Compound & System & Method & Remark & Quadrupole coupling eQVzz/h of ¹⁴N [MHz] & Field-gradient asymmetry η \\
\hline
β-trisilicon tetranitride & chromium on the silicon site (Cr$_{\mathrm{Si}}$), charge -2, spin 2, about Cs symmetry, nucleus: N with 2 Si at 1.66 Å and 1 Cr at 1.96 Å, 1.96 Å from the atom with the most spin & HSE06 hybrid DFT & the sign means little, as η is near 1 & -1.42 & 0.97 \\